First-principles data

Calculations on LiSb$_2$ [Cmcm] (biaxial ε$_∥$ = +0.75%, (100) plane) with GGA-PBEsol yield an a of 4.020 Å, a b-axis length of 16.82 Å, a unit-cell parameter c of 4.205 Å, a density ρ of 5.851 g/cm³, a mean nearest-neighbour (NN) spacing of 2.971 Å and a minimum distance from Li to its nearest neighbors of 2.913 Å.